Q: What does r2SCAN+DMFT at 600 K give for sodium chromium fluoride (Na2CrF4) in #14 (double counting: following, kelvin: 600)?
A: The magnetic-ion contribution to the states at the poorer edge of the DMFT gap (0 if there is no gap or a wide band sets it) is 87 %.

Q: What does PBEsol+DMFT at 600 K give for manganese niobium chloride (MnNbCl6) in #163 (double counting: following, kelvin: 600)?
A: The magnetic-ion contribution to the states at the poorer edge of the DMFT gap (0 if there is no gap or a wide band sets it) is 0.00 %.

Task: estimate the r2SCAN+DMFT at 600 K with U = 7 eV result for spinel MnTi2O4 (u: 7.0, double counting: following, kelvin: 600).
Answer: magnetic-ion contribution to the states at the poorer edge of the DMFT gap (0 if there is no gap or a wide band sets it) 0.00 %

Task: estimate the r2SCAN+DMFT at 600 K with a fixed double counting result for the Ti-Mn compound Ti3Mn in #225 (double counting: fixed, kelvin: 600).
Answer: magnetic-ion contribution to the states at the poorer edge of the DMFT gap (0 if there is no gap or a wide band sets it) 0.00 %